First-principles data

| Formula | Case | Functional | Remark | Ga 2p core-level shift (CLS) from the mean Ga binding energy in the pristine film [eV] |
|---|---|---|---|---|
| InGaZnO4 (amorphous, quench rate = 270 K/ps) | Ga atom (neighbours O at 1.81, 1.90, 1.93, 1.97 and 2.12 Å; nearest metal Ga at 2.86 Å), quenched sample no. 5, free of defects | LAK ΔSCF on r²SCAN geometries | not checked against measurements; a learned potential made the glass | -0.37 |
| a-InGaZnO (In:Ga:Zn = 2:1:1) | Ga atom (with a share of the trapped electrons; neighbours O at 1.82, 1.94 and 2.02 Å; nearest metal Zn at 2.34 Å; 2.41 Å from the defect) at interstitial H (charge -1; as a hydroxyl; nearest metals Ga at 2.4 Å, In at 2.7 Å, In at 2.7 Å, In at 2.8 Å and In at 2.8 Å) | LAK ΔSCF on r²SCAN geometries | not checked against measurements; a learned potential made the glass; metals trap two of the electrons, and in HSE06 such forms are almost never as stable as charge +1; without the cell's charged background, about 0.2 eV higher per unit of positive charge | -0.59 |
| Ga2O3 (amorphous) | Ga atom (neighbours O at 1.88, 1.91, 1.97 and 2.35 Å; H at 1.54 Å; nearest metal Ga at 3.08 Å; 1.54 Å from the defect) at an O vacancy holding one H (charge -1; as H on metal; the missing O was bonded to 3 Ga; nearest metals Ga at 1.7 Å, Ga at 1.9 Å, Ga at 2.3 Å, Ga at 3.4 Å and Ga at 3.6 Å) | HSE06 ΔSCF on r²SCAN geometries | not checked against measurements; a learned potential made the glass; metals trap two of the electrons, and in HSE06 such forms are almost never as stable as charge +1; without the cell's charged background, about 0.2 eV higher per unit of positive charge | -0.08 |